First-principles data

compound & system & theory & remark & result \\
\hline
reaction Ru(hfac)2(CO)2* → Ru(hfac)(CO)2* + hfac* on Ru(0001) precovered with 5.0 O per nm² & 1.59 nm² cell, hfac: hexafluoroacetylacetonate & harmonic transition-state theory on optB88-vdW//rev-vdW-DF2 & the same calculation in rev-vdW-DF2 missed its lab check on clean surfaces' barriers; the barrier may be too high, as the path starts above the reactants' lowest state; DFT didn't follow the whole path; may be too fast, as any rise to the separated fragments isn't counted & log10 of the forward rate constant in s⁻¹ (200 °C) 1.6; log10 of the forward rate constant in s⁻¹ (300 °C) 3.7; log10 of the forward rate constant in s⁻¹ (400 °C) 5.2 \\
bond-breaking step N$_{2}$H$_{4}$* → NH$_{2}$NH* + hydrogen adatom on iridium (111) with a preadsorbed CO density of 7.8 nm⁻² & lateral cell area: 1.03 nm² & harmonic transition-state theory on optB88-vdW//rev-vdW-DF2 & the same calculation in rev-vdW-DF2 missed its lab check on clean surfaces' barriers; the layer rearranges into a higher form than its reference, and a lower one may exist & log10 of the forward rate constant in s⁻¹ (200 °C) 6.1; log10 of the forward rate constant in s⁻¹ (300 °C) 7.4; log10 of the forward rate constant in s⁻¹ (400 °C) 8.2; log10 of the backward rate constant in s⁻¹ (300 °C, per site at unit coverages) 5.8 \\